crystal	space group	case	expt.	theory	remark	result
TeMoO6	-	two-dimensional crystal, ε_biax = +1.5% in plane	-	GGA-PBEsol	doubtful	VBM depth below vacuum 7.7 eV
PdSb	P6_3/mmc, No. 194	initial structure: wurtzite	PdSb (B8_1, P63/mmc): band gap = 0 eV (a metal, no gap)	WC	-	calculated band gap 0.0 eV
MoSeTe	P-6m2, No. 187	-	-	PBE+D3(BJ)	doubtful	electron effective mass 0.71 m_e
SnZnCl6	R-3, No. 148	-	-	r2SCAN+D3(BJ)	doubtful: it includes the strain energy of another functional's geometry	formation enthalpy -1.2 eV/atom
ordered AuGaS0.5Se1.5	P3m1, No. 156	-	-	PBE+D3(BJ)	-	cell volume per atom 25 Å3/atom
ZrSi3C2Ge2	R3m	at 12 GPa	-	PET-OMat-S (machine-learned potential)	-	cell volume per atom 14 Å3/atom
InZn	Pmma, No. 51	using the MgZn cell parameters	-	vdW-DF-cx	doubtful	mean Fermi speed 13.31 10⁵ m/s
MoSiC2	P3m1, No. 156	-0.75% equibiaxial strain in (0001)	-	r²SCAN	-	length of lattice vector a 3.094 Å; unit-cell edge length c 11.04 Å; crystallographic density D_x 5.374 g cm⁻³; average nearest-neighbor distance 1.928 Å; shortest Mo–neighbor distance in the first coordination shell 1.990 Å; longest Mo–X distance (X = first-shell neighbor) 2.127 Å
Ti3WSi4	Pm, No. 6	under 5 GPa	-	GGA-PBE	-	cell volume per atom 14 Å3/atom
AlCuPt2	P4/mmm, No. 123	-1.5% axial strain in the [110] direction	-	MACE-MPA-0 (machine-learned potential)	-	ΔE vs. the undeformed cell 2.512 meV per atom; uniaxial tensile stress (negative in compression) -3.939 GPa
HfWO4	I-4m2, No. 119	under 5 GPa	-	GGA-PBEsol	-	cell volume per atom 12 Å3/atom
Al3P2As	Imm2, No. 44	-	-	GGA-PBE	-	min. optical phonon freq. at Γ (imag. as negative) 113.0 cm^-1